formula  space group  case  method  remark  result
δ′-NbN  P6_3/mmc, No. 194  (10-10) facet, 7.5 Å film  r²SCAN  -  DOS within ~0.2 eV of EF 0.457 states/eV per atom
Ti2HfCN2  I4/mmm, No. 139  -  r²SCAN  -  DOS within ~0.2 eV of EF 0.370 states/eV per atom
ZrRuSi2  Pmc21  (010) surface, 14.1 Å film  r²SCAN  -  DOS within ~0.2 eV of EF 0.578 states/eV per atom
CoCu  P-6m2  (11-20) surface, 3.7 Å film  PBE  -  DOS within ~0.2 eV of EF 1.071 states/eV per atom; spin polarization ratio near the Fermi energy -61.67 %; maximum spin magnetic moment on a single atom 1.912 μ_B
CaGa3Si  I4mm, No. 107  (1 0 0) facet, 9.0 Å film  PBE  -  DOS within ~0.2 eV of EF 0.281 states/eV per atom
CuAu-type NaBi  -  (1 1 0) facet, 14.4 Å film  PBE  doubtful  DOS within ~0.2 eV of EF 0.433 states/eV per atom
WP  -  film, in (100) orientation,, about 8 Å thick  PBEsol  -  DOS within ~0.2 eV of EF 0.542 states/eV per atom
L10 PtZn  P4/mmm, No. 123  (1 1 0) facet, 10.2 Å film  LDA  doubtful  DOS within ~0.2 eV of EF 0.325 states/eV per atom